compound	space group	system	theory	remark	result
magnesium at the Σ7 (321)[1̄11] symmetric tilt grain boundary in body-centered cubic molybdenum	-	one solute atom per 0.93 nm²	DFT-PBEsol	only its sign in r2SCAN was checked against measurements	Rice-Wang strengthening energy per solute atom (positive = strengthening, negative = embrittling), solute in its most stable site on either fracture surface -1.40 eV
CH3CHC adsorbed on Ru/Si-terminated CsCl-type RuSi(110)	-	-	RPBE//rev-vdW-DF2	the same calculation in rev-vdW-DF2 missed its lab check	energy of formation from CH₄(g) and H₂(g) 3.75 eV
ruthenium	P6₃/mmc, No. 194	atomic carbon adsorbed on the (0001) surface, unreconstructed, with the B step (close-packed, with a triangular microfacet), on the vicinal (01-19) surface with terraces 10.5 Å wide on average, between A and B steps in turn, one C per 8.1 Å of step, with C at the step, in an hcp hollow, bonded to 1 Ru of the step's edge and 2 Ru of the terrace	DFT-PBEsol	converged only to about 0.04 eV	WF shift vs. the pristine surface 0.10 eV
an O vacancy in a stack of monoclinic HfO2(010) between Mo(110) electrodes	-	1.6 Å from the electrode's outer plane at interface 1, at a site bonded to 2 Hf + 2 Mo, 9.4×10¹³ per cm²	DFT (r2SCAN)	one site in one model	number of electrons transferred from the defect to the electrode (Bader) 0.95; minimum Mo–Mo separation across the vacancy 2.73 Å